Calculated properties

[DFT (PBEsol)] trigonal CdHgZnTe3 (P3m1): formation energy from the elements = -0.29 eV per atom
[DFT (PBEsol)] antiperovskite ZnCNi3: ρ_calc = 8.160 g/cm³, mean nearest-neighbour (NN) spacing = 2.015 Å, a-axis length = 3.722 Å, average distance from the Zn site to its 12 nearest neighbors = 2.632 Å
[DFT (PBEsol)] TaNbMo2 (Cmm2): νH = 0.338, polycrystalline longitudinal sound velocity = 5.422 km/s, S-wave velocity of the polycrystalline material = 2.680 km/s, Debye temperature from elastic constants = 352.8 K
[DFT (PBEsol)] layered LiRhO2: CBM effective mass = 1.06 m_e